{"formula": "SiSiSi* dissociation to Si2* + Si* at the (10-15) surface of ruthenium", "xc": "harmonic transition-state theory on RPBE//rev-vdW-DF2", "remark": "an adsorbate's atoms are at most weakly bonded to each other; the barrier may be too low, as DFT didn't follow the whole path", "log10 kf(200 °C) in s⁻¹": 1.8, "log10 kf(300 °C) in s⁻¹": 3.7, "log10 kf(400 °C) in s⁻¹": 5.0, "log10 of the reverse rate constant in s⁻¹ at 300 °C, per site at unit coverages": 2.2}